{"compound": "LaCdPO", "space_group": "R-3m, rhombohedral", "method": "r2SCAN", "bandgap (r2SCAN, SOC not included) [eV]": 1.61}